Calculated properties

At the LAK on r2SCAN geometries level, an O atom (bonded to 3 In and 1 Zn; 2.98 Å from the defect) at interstitial H (charge -1; as a hydroxyl; nearest metals Zn at 2.6 Å, Zn at 2.7 Å, Zn at 2.8 Å, In at 2.9 Å and In at 3.3 Å) in amorphous InGaZnO4 (cooled at 270 K/ps) (remark: such values missed their lab check; a learned potential made the glass; metals trap two of the electrons, and in HSE06 such forms are almost never as stable as charge +1; includes a lasting rearrangement of the glass) shows a ¹⁷O quadrupolar coupling constant C_Q of -1.70 MHz. According to ωB97X-D3(BJ), gaseous TiF3(NMe2) (name: (dimethylamido)trifluorotitanium) has a Hirshfeld charge of the titanium atom of 0.70 e, a minimum Hirshfeld atomic charge q(F) of -0.25 e, a highest q_Hirshfeld among the F atoms of -0.23 e and a Hirshfeld (stockholder) charge on the dimethylamido moiety of 0.04 e. At the optB88-vdW//rev-vdW-DF2 level, the reaction Ir(acac)(CO)2(g) + 2 AlI3(g) → IrAl(s) + Al(acac)I2(g) + 2 CO(g) + 2 I2(g) (acac: acetylacetonate) (remark: this method missed its lab check, putting depositions too far uphill) shows a ΔE_elec of reaction of 0.88 eV, a Δ_rG at 200 °C, p_i = 1 bar for every gas of -0.33 eV, a Δ_rG at 300 °C, p_i = 1 bar for every gas of -0.56 eV and a Δ_rG at 400 °C, p_i = 1 bar for every gas of -0.79 eV. At the DD-r2SCAN level, the Ag_Si defect in β-Si3N4 (P63/m, hexagonal) (total magnetization (μB): 2 for q = -1, 1 for q = -2) (remark: from an extrapolated curve; such barriers missed their lab check, and real ones can be far lower) shows a height of the crossing point above the initial-state minimum in the configuration coordinate diagram, hole capture at q = -2 of 1.63 eV.